Calculated properties

At the r²SCAN+rVV10 level, aluminum silicon oxide glass (Al0.56Si0.44O1.72) (remark: a learned potential made the glass) shows a mass per unit volume of 2.718 g cm⁻³, a modulus of elasticity of 108 GPa, a mean number of nearest neighbours around a cation of 4.26, a mean nearest-neighbour bond distance of 1.725 angstrom and an energy of formation ΔE_f of -3.05 eV per atom.

According to r²SCAN+rVV10, indium hafnium tin aluminum oxide glass (In0.28Hf0.27Sn0.24Al0.21O1.755) (remark: a learned potential made the glass) has a mass per unit volume of 7.003 g cm⁻³, a modulus of elasticity of 139 GPa, a mean number of nearest neighbours around a cation of 5.80, a mean nearest-neighbour bond distance of 2.064 angstrom and an energy of formation ΔE_f of -2.62 eV per atom.

At the r²SCAN+rVV10 level, silicon calcium phosphorus oxide glass (Si0.68Ca0.26P0.06O1.77) (remark: a learned potential made the glass) shows a mass per unit volume of 2.465 g cm⁻³, a modulus of elasticity of 61.4 GPa, a mean number of nearest neighbours around a cation of 4.48, a mean nearest-neighbour bond distance of 1.879 angstrom and an energy of formation ΔE_f of -3.05 eV per atom.

According to r2SCAN, Fe-B-Co-P glass (28 at.% B, 20 at.% Co and 12 at.% P, balance Fe) (remark: a learned potential made the glass) has a mass per unit volume of 6.954 g cm⁻³, a mean coordination number of 11.2, a mean nearest-neighbour bond distance of 2.364 angstrom and an energy of formation ΔE_f of -0.0821 eV per atom.

According to r²SCAN+rVV10, tantalum hafnium oxide glass (Ta0.58Hf0.42O2.29) (remark: a learned potential made the glass) has a mass per unit volume of 8.271 g cm⁻³, a modulus of elasticity of 117 GPa, a mean number of nearest neighbours around a cation of 5.99, a mean nearest-neighbour bond distance of 2.026 angstrom and an energy of formation ΔE_f of -3.29 eV per atom.

According to r²SCAN+rVV10, (Ti0.59Zr0.22Hf0.19)O2 glass (remark: a learned potential made the glass) has a mass per unit volume of 5.421 g cm⁻³, a modulus of elasticity of 144 GPa, a mean number of nearest neighbours around a cation of 6.06, a mean nearest-neighbour bond distance of 2.025 angstrom and an energy of formation ΔE_f of -3.48 eV per atom.

At the r²SCAN+rVV10 level, indium germanium tungsten oxide glass (In0.6Ge0.28W0.12O1.82) (remark: a learned potential made the glass) shows a mass per unit volume of 6.098 g cm⁻³, a modulus of elasticity of 82.8 GPa, a mean number of nearest neighbours around a cation of 5.27, a mean nearest-neighbour bond distance of 2.031 angstrom and an energy of formation ΔE_f of -1.85 eV per atom.

At the r²SCAN+rVV10 level, tantalum hafnium lanthanum oxide glass (Ta0.63Hf0.19La0.18O2.225) (remark: a learned potential made the glass) shows a mass per unit volume of 7.822 g cm⁻³, a modulus of elasticity of 98.7 GPa, a mean number of nearest neighbours around a cation of 6.19, a mean nearest-neighbour bond distance of 2.114 angstrom and an energy of formation ΔE_f of -3.31 eV per atom.

At the r²SCAN+rVV10 level, tantalum hafnium oxide glass (Ta0.6Hf0.4O2.3) (remark: a learned potential made the glass) shows a mass per unit volume of 8.360 g cm⁻³, a modulus of elasticity of 120 GPa, a mean number of nearest neighbours around a cation of 6.02, a mean nearest-neighbour bond distance of 2.028 angstrom and an energy of formation ΔE_f of -3.28 eV per atom.

According to a learned potential, lanthanum silicon oxide glass (La0.59Si0.41O1.705) has a density (d) of 4.942 g cm⁻³, an atomic number density ρ_0 of 66.68 atoms/nm³ and a mean cation co-ordination number of 5.967.

At the r²SCAN+rVV10 level, zirconium lanthanum oxide glass (Zr0.68La0.32O1.84) (remark: a learned potential made the glass) shows a mass per unit volume of 5.753 g cm⁻³, a modulus of elasticity of 113 GPa, a mean number of nearest neighbours around a cation of 6.65, a mean nearest-neighbour bond distance of 2.258 angstrom and an energy of formation ΔE_f of -3.71 eV per atom.

According to r2SCAN, Co-Fe-Ta glass (29 at.% Fe and 16 at.% Ta, balance Co) (remark: a learned potential made the glass) has a mass per unit volume of 10.47 g cm⁻³, a mean coordination number of 12.7, a mean nearest-neighbour bond distance of 2.613 angstrom and an energy of formation ΔE_f of 0.0559 eV per atom.

At the r²SCAN+rVV10 level, Se-Sb-As glass (22 at.% Sb and 18 at.% As, balance Se) (remark: a learned potential made the glass) shows a mass per unit volume of 4.895 g cm⁻³, a modulus of elasticity of 16.8 GPa, a mean coordination number of 2.49, a mean nearest-neighbour bond distance of 2.550 angstrom and an energy of formation ΔE_f of -0.118 eV per atom.

According to r2SCAN, amorphous Ni50Zr50 (remark: a learned potential made the glass) has a mass per unit volume of 7.526 g cm⁻³, a mean coordination number of 12.1, a mean nearest-neighbour bond distance of 2.867 angstrom and an energy of formation ΔE_f of -0.305 eV per atom.

According to r²SCAN+rVV10, amorphous Si94Ca6 oxynitride with 52% N (remark: a learned potential made the glass) has a mass per unit volume of 2.832 g cm⁻³, a modulus of elasticity of 169 GPa, a mean number of nearest neighbours around a cation of 4.16, a mean nearest-neighbour bond distance of 1.770 angstrom and an energy of formation ΔE_f of -1.92 eV per atom.

At the r²SCAN+rVV10 level, amorphous Si78Al22 oxynitride with 51% N (remark: a learned potential made the glass) shows a mass per unit volume of 2.855 g cm⁻³, a modulus of elasticity of 171 GPa, a mean number of nearest neighbours around a cation of 4.09, a mean nearest-neighbour bond distance of 1.732 angstrom and an energy of formation ΔE_f of -1.95 eV per atom.

According to r²SCAN+rVV10, tantalum scandium oxide glass (Ta0.65Sc0.35O2.15) (remark: a learned potential made the glass) has a mass per unit volume of 6.794 g cm⁻³, a modulus of elasticity of 112 GPa, a mean number of nearest neighbours around a cation of 5.83, a mean nearest-neighbour bond distance of 2.021 angstrom and an energy of formation ΔE_f of -3.27 eV per atom.

According to r²SCAN+rVV10, amorphous 33.3In2O3·36HfO2·22.7SiO2·8GeO2 (remark: a learned potential made the glass) has a mass per unit volume of 6.699 g cm⁻³, a modulus of elasticity of 112 GPa, a mean number of nearest neighbours around a cation of 5.48, a mean nearest-neighbour bond distance of 2.057 angstrom and an energy of formation ΔE_f of -2.56 eV per atom.

At the r²SCAN+rVV10 level, Se-As glass (28 at.% As, balance Se) (remark: a learned potential made the glass) shows a mass per unit volume of 4.329 g cm⁻³, a modulus of elasticity of 13.7 GPa, a mean coordination number of 2.28, a mean nearest-neighbour bond distance of 2.408 angstrom and an energy of formation ΔE_f of 0.00322 eV per atom.

At the r2SCAN level, amorphous Co73Zr15Ni12 (remark: a learned potential made the glass) shows a mass per unit volume of 8.459 g cm⁻³, a mean coordination number of 12.4, a mean nearest-neighbour bond distance of 2.604 angstrom and an energy of formation ΔE_f of -0.0205 eV per atom.

At the r²SCAN+rVV10 level, hafnium tantalum zirconium aluminum oxide glass (Hf0.58Ta0.29Zr0.07Al0.06O2.115) (remark: a learned potential made the glass) shows a mass per unit volume of 8.464 g cm⁻³, a modulus of elasticity of 131 GPa, a mean number of nearest neighbours around a cation of 6.20, a mean nearest-neighbour bond distance of 2.066 angstrom and an energy of formation ΔE_f of -3.47 eV per atom.

According to r²SCAN+rVV10, aluminum zirconium oxide glass (Al0.66Zr0.34O1.67) (remark: a learned potential made the glass) has a mass per unit volume of 4.098 g cm⁻³, a modulus of elasticity of 142 GPa, a mean number of nearest neighbours around a cation of 5.30, a mean nearest-neighbour bond distance of 1.951 angstrom and an energy of formation ΔE_f of -3.37 eV per atom.

According to r²SCAN+rVV10, amorphous Hf79Te21 oxide (remark: a learned potential made the glass) has a mass per unit volume of 8.300 g cm⁻³, a modulus of elasticity of 114 GPa, a mean number of nearest neighbours around a cation of 5.85, a mean nearest-neighbour bond distance of 2.085 angstrom and an energy of formation ΔE_f of -3.16 eV per atom.

According to r²SCAN+rVV10, Ge2SeS glass (remark: a learned potential made the glass) has a mass per unit volume of 4.226 g cm⁻³, a modulus of elasticity of 33.3 GPa, a mean coordination number of 2.99, a mean nearest-neighbour bond distance of 2.413 angstrom and an energy of formation ΔE_f of -0.144 eV per atom.